Computed values

Within r²SCAN+rVV10, the reaction 1/2 H2(g) → H(surface) on initially bare rutile SnO2(110), after adsorbing 1.6 H per nm² (1.29 nm² cell) (remark: not checked against measurements; electrons probably enter the slab's conduction band, so it's sensitive to the cell and method; sensitive to the slab's thickness) is found to have a mean ΔE_rxn from zero up to this coverage of -1.09 eV.
The reaction HF(g) → F(surface) + 1/2 H2(g) on bare 2×2-reconstructed Si(111) containing adatoms and rest atoms, following fluorine adsorption to 19.5 × 10¹⁴ cm⁻² (1.53 nm² slab cell) was studied in rev-vdW-DF2//r²SCAN+rVV10 (remark: r2SCAN+rVV10 missed its lab check on metals; a rebuilt layer, which a real surface needn't reach), where its mean ΔE_rxn from zero up to this coverage equals -1.45 eV.
The reaction HCl(g) → HCl(surface, split or whole) on α-cristobalite SiO2(101) in reconstructed form, with surface NH2, after adsorption of 4.9 HCl per nm² (1.63 nm² slab cell) was studied in HSE06//r²SCAN+rVV10 (remark: not checked against measurements; the surface is metastable, as it has a lower form), where its mean ΔE_rxn from zero up to this coverage equals -0.78 eV and its average ΔE of reaction over the coverage range from 3.7 per nm² to the present coverage equals -0.69 eV.
Within r²SCAN+rVV10, the reaction HI(g) → I(surface) + 1/2 H2(g) on initially bare W(110), after adsorbing 10.6 I per nm² (0.85 nm² cell) (remark: this method missed its lab check; a rebuilt layer, which a real surface needn't reach) is found to have a mean ΔE_rxn from zero up to this coverage of -1.41 eV.
The reaction O(surface) + H2S(g) → S(surface) + H2O(g) on initially bare α-MoO3(010), after replacing 7.0 O per nm² by S (1.29 nm² cell) was studied in rev-vdW-DF2//r²SCAN+rVV10 (remark: not checked against measurements; the slab may be too thin), where its mean ΔE_rxn from zero up to this coverage equals -0.15 eV and its average ΔE of reaction over the coverage range from 5.4 per nm² to the present coverage equals -0.15 eV.
Within RPBE//r²SCAN+rVV10, the reaction O(surface) + Cl2(g) → 2 Cl(surface) + 1/2 O2(g) on initially clean α-Al2O3(0001) surface with 2.9 O atoms per nm² each replaced by 2 Cl (1.37 nm² slab cell) (remark: not checked against measurements; a rebuilt layer, which a real surface needn't reach) is found to have a mean ΔE_rxn from zero up to this coverage of -1.09 eV.
Within RPBE//r²SCAN+rVV10, the reaction 1/2 Br2(g) → Br(surface) on initially bare Rh(100), after adsorbing 0.9 Br per nm² (1.15 nm² cell) (remark: r2SCAN+rVV10 missed its lab check) is found to have a mean ΔE_rxn from zero up to this coverage of -1.87 eV.
The reaction 1/2 F2(g) → F(surface) on F adsorbed on clean Ag(111), coverage 13.9 nm⁻² (0.86 nm² slab cell) was studied in r²SCAN+rVV10 (remark: this method missed its lab check; a rebuilt layer, which a real surface needn't reach), where its mean ΔE_rxn from zero up to this coverage equals -2.55 eV and its average ΔE of reaction over the coverage range from 10.4 per nm² to the present coverage equals -2.34 eV.
The reaction HF(g) → HF(surface, split or whole) on F-bearing fluorinated hexagonal La2O3(0001), restructured, after 3.3 HF/nm² have adsorbed (1.20 nm² slab cell) was studied in rev-vdW-DF2//r²SCAN+rVV10 (remark: not checked against measurements; a rebuilt layer, which a real surface needn't reach), where its mean ΔE_rxn from zero up to this coverage equals -1.36 eV and its average ΔE of reaction over the coverage range from 1.7 per nm² to the present coverage equals -1.61 eV.
The reaction OH(surface) + HF(g) → F(surface) + H2O(g) on hydroxylated MgO(111), with 13.1 bridging OH per nm², after replacing 6.6 OH per nm² by F (0.92 nm² cell) was studied in HSE06//r²SCAN+rVV10 (remark: not checked against measurements), where its mean ΔE_rxn from zero up to this coverage equals -0.86 eV and its average ΔE of reaction over the coverage range from 3.3 per nm² to the present coverage equals -0.79 eV.
The reaction F(g) → F(surface) on F adsorbed on clean Ru(10-10), coverage 26.2 nm⁻² (0.92 nm² slab cell) was studied in rev-vdW-DF2//r²SCAN+rVV10 (remark: r2SCAN+rVV10 missed its lab check; a rebuilt layer, which a real surface needn't reach; its electronic state is in doubt; r2SCAN+rVV10's magnetism here may be an artefact), where its mean ΔE_rxn from zero up to this coverage equals -3.60 eV.
Within RPBE//r²SCAN+rVV10, the reaction N(surface) + 3 HF(g) → 3 F(surface) + NH3(g) on initially bare GaN(10-10), after replacing 3.0 N per nm² by 3 F each (0.99 nm² cell) (remark: not checked against measurements) is found to have a mean ΔE_rxn from zero up to this coverage of -2.98 eV and an average ΔE of reaction over the coverage range from 2.0 per nm² to the present coverage of -2.33 eV.
The reaction O(g) → O(surface) on Ge(110) surface with each top-layer Ge bonded to one H, after 4.4 O/nm² are adsorbed (1.36 nm² slab cell) was studied in r²SCAN+rVV10 (remark: this method missed its lab check on metals), where its mean ΔE_rxn from zero up to this coverage equals -5.60 eV.
The reaction H2S(g) → S(surface) + H2(g) on S adsorbed on clean Al(100), coverage 12.6 nm⁻² (1.27 nm² slab cell) was studied in RPBE//r²SCAN+rVV10 (remark: r2SCAN+rVV10 missed its lab check; a rebuilt layer, which a real surface needn't reach), where its mean ΔE_rxn from zero up to this coverage equals -1.35 eV.
Within RPBE//r²SCAN+rVV10, the reaction HF(g) → F(surface) + 1/2 H2(g) on initially bare ZrN(100), after adsorbing 7.2 F per nm² (0.84 nm² cell) (remark: not checked against measurements) is found to have a mean ΔE_rxn from zero up to this coverage of -1.74 eV.
Within r²SCAN+rVV10, the reaction I(g) → I(surface) on initially bare 4H-SiC(11-20), after adsorbing 3.7 I per nm² (1.07 nm² cell) (remark: this method missed its lab check on metals) is found to have a mean ΔE_rxn from zero up to this coverage of -2.62 eV.
Within RPBE//r²SCAN+rVV10, the reaction 1/2 S2(g) → S(surface) on Si–Co–Si-terminated CoSi2(111) dosed from the pristine state to 3.6 adsorbed S per nm² (1.10 nm² slab cell) (remark: not checked against measurements; a rebuilt layer, which a real surface needn't reach) is found to have a mean ΔE_rxn from zero up to this coverage of -1.54 eV and an average ΔE of reaction over the coverage range from 0.9 per nm² to the present coverage of -1.56 eV.
The reaction 1/2 Cl2(g) → Cl(surface) on Cl adsorbed on clean Ir(100), coverage 0.9 nm⁻² (1.18 nm² slab cell) was studied in RPBE//r²SCAN+rVV10 (remark: r2SCAN+rVV10 missed its lab check), where its mean ΔE_rxn from zero up to this coverage equals -1.62 eV.
Within r²SCAN+rVV10, the reaction HF(g) → HF(surface, split or whole) on diamond(100)-(2×1) with one H per dimer atom, HF coverage 1.0 nm⁻² (1.01 nm² slab cell) (remark: this method missed its lab check on metals; a rebuilt layer, which a real surface needn't reach) is found to have a mean ΔE_rxn from zero up to this coverage of 0.98 eV.
The reaction S(g) → S(surface) on S-covered (3.8 per nm²) rearranged C54-TiSi2(001), starting from the bare surface (1.57 nm² slab cell) was studied in r²SCAN+rVV10 (remark: not checked against measurements; a rebuilt layer, which a real surface needn't reach), where its mean ΔE_rxn from zero up to this coverage equals -5.29 eV.
The reaction HF(g) → HF(surface, split or whole) on hydroxylated β-Ga2O3(010) (5.8 terminal and 5.8 bridging OH/nm²) after adsorption of 5.8 HF/nm² (1.37 nm² slab cell) was studied in RPBE//r²SCAN+rVV10 (remark: not checked against measurements; the starting surface has a lower form), where its mean ΔE_rxn from zero up to this coverage equals -0.72 eV and its average ΔE of reaction over the coverage range from 4.4 per nm² to the present coverage equals -0.67 eV.
Within rev-vdW-DF2//r²SCAN+rVV10, the reaction F(g) → F(surface) on initially unpassivated GaAs(110) with fluorine adsorbed to an areal density of 5.9 atoms/nm² (1.35 nm² slab cell) (remark: r2SCAN+rVV10 missed its lab check on metals; a rebuilt layer, which a real surface needn't reach) is found to have a mean ΔE_rxn from zero up to this coverage of -4.59 eV.
The reaction HCl(g) → HCl(surface, split or whole) on initially bare monoclinic WO3 (001) surface at a HCl coverage of 1.8 nm⁻² (1.08 nm² slab cell) was studied in RPBE//r²SCAN+rVV10 (remark: not checked against measurements), where its mean ΔE_rxn from zero up to this coverage equals 0.04 eV and its average ΔE of reaction over the coverage range from 0.9 per nm² to the present coverage equals -0.18 eV.
The reaction HF(g) → HF(surface, split or whole) on fluorinated anatase TiO2(101), with 5.2 terminal F and 5.2 bridging F per nm², after adsorbing 0.9 HF per nm² (1.16 nm² slab cell) was studied in RPBE//r²SCAN+rVV10 (remark: not checked against measurements), where its mean ΔE_rxn from zero up to this coverage equals 0.08 eV.